1. N2 adsorbed on fluorinated rutile SnO2(110), with 4.7 terminal F and 4.7 bridging F per nm², coverage 0.78 per nm², intact: r²SCAN+rVV10 closest nonbonded contact between adsorbate N and surface Sn 3.65 angstrom, largest change in N-N bond length on adsorption 0.000 angstrom